Computed values

formula  space group  method  remark  hole effective mass (harmonic mean over directions) [m_0]
Sc2BAl3N6  Cm  DFT (PBEsol)  doubtful  2.264